Simulation summary

Al2Sn3SiO11 (space group P1) / optB88-vdW (remark: doubtful: it includes the strain energy of another functional's geometry) / mixing enthalpy with respect to P-1 Al2Si4O11 and P-1 Al2Sn4O11: 174.7 meV atom⁻¹
Al2Sn2Si2O11 (space group P-1) / rVV10 (remark: doubtful: the cell and its end members may not have kept one structure) / mixing enthalpy with respect to P-1 Al2Si4O11 and P-1 Al2Sn4O11: 124.3 meV atom⁻¹